compound, system, method, minimum adsorbate–surface H–Ru distance [Å]
Ru(Me-amd)2(CO)2 adsorbed on Ru(0001), "Me-amd: N,N'-dimethylacetamidinate", rev-vdW-DF2, 1.98